cubic CaSnO$_3$ was studied in r²SCAN, where its conduction-band effective mass equals 0.24 m0.

Within GGA-PBEsol, rhombohedral Zr$_3$Si$_3$N$_8$ (space group R3, #146) (keeping the Ge$_3$Si$_3$N$_8$ lattice) is found to have a conduction-band effective mass of 0.48 m0.

Within revPBE, tetragonal Cs$_2$FBr (space group P4/mmm, #123) is found to have a conduction-band effective mass of 0.40 m0.

rhombohedral CdScAlO$_4$ (space group R3m, #160) was studied in GGA-PBEsol, where its conduction-band effective mass equals 0.32 m0.

AlIn3N4 (space group Cm) (-1.5% biaxial strain in the (010) plane) was studied in DFT-LDA, where its conduction-band effective mass equals 0.10 m0.

double perovskite Cs$_2$AgInF$_6$ (space group Fm$\bar{3}$m, #225) (-1.5% strain applied along the [001] axis) was studied in GGA-PBEsol, where its conduction-band effective mass equals 0.42 m0.

Within GGA-PBE, orthorhombic RbLuSeTe (space group Pmm2, #25) is found to have a conduction-band effective mass of 0.40 m0.

Within optB88-vdW, orthorhombic Al$_2$AsPO$_8$ (space group P222, #16) (ε$_{biax}$ = -1.6% in the (100) plane) is found to have a conduction-band effective mass of 0.77 m0.

Within DFT-LDA, tetragonal Sn$_5$ZnO$_6$ (space group P4mm, #99) is found to have a conduction-band effective mass of 0.35 m0.

MnAl$_2$O$_4$ spinel (space group Fd$\bar{3}$m, #227) was studied in GGA-PBEsol, where its conduction-band effective mass equals 0.37 m0.

Within GGA-PBEsol, Ge4STeSe2 (space group Pm, monoclinic) (biaxially strained by -0.5% in the (001) plane) (remark: doubtful) is found to have a conduction-band effective mass of 0.23 m0.

tetragonal Pb$_2$TiSiO$_6$ (space group P4/mmm, #123) was studied in GGA-PBE (remark: doubtful), where its conduction-band effective mass equals 1.42 m0.

Within GFN1-xTB (tight binding), SnSi7C8 (space group R3m) is found to have a conduction-band effective mass of 0.76 m0.

Within GGA-PBEsol, Hf2ZrTiO8 (space group I-4) (-1.2% biaxial strain in the (100) plane) (remark: doubtful) is found to have a conduction-band effective mass of 2.81 m0.

Within GGA-PBEsol, Sc4In3N7 (space group R-3m) (R-3m order with 14% unlike pairs) is found to have a conduction-band effective mass of 0.36 m0.

tetragonal In$_3$GaS$_4$ (space group I422, #97) (P = 0.5 GPa) was studied in GGA-PBE (remark: doubtful: the gap is so narrow that the bands may be inverted), where its conduction-band effective mass equals 0.40 m0.